Calculated properties

orthorhombic Cs₂PtSe₂ [Immm]
functional: r2SCAN+rVV10
pressure derivative of the average refractive index (dn/dP): 23.27 10⁻³ per GPa
stress-optical constant C_max: 33.1 per TPa
max. AOFM for longitudinal acoustic waves: 47.89 10⁻¹⁵ s³/kg
largest Brillouin scattering figure of merit n⁷p²/ρv: 812.3 10⁻⁹ m² s/kg

RaPoO3 [I4/mcm]
functional: r2SCAN+rVV10
net spin moment: 0.00 μB/atom

Th2N2Te [I4/mmm], temperature: 300
functional: DFT-r2SCAN
fractional four-phonon contribution to the inverse lifetime of heat-carrying phonons at 300 K from Boltzmann transport theory at the r2SCAN level: 14 %
Λ50 at 300 K (phonon BTE, r2SCAN): 20.4 nm

MgPd2Sn [Fm-3m]
functional: DFT-PBEsol
average volume per atom: 16.4 A^3/atom